{"formula": "SiO2 (ATS topology) at T = 300 K and p = 8 bar", "xc": "PBE-D3(BJ)", "ΔE vs. quartz [kJ/mol per T]": 10.2}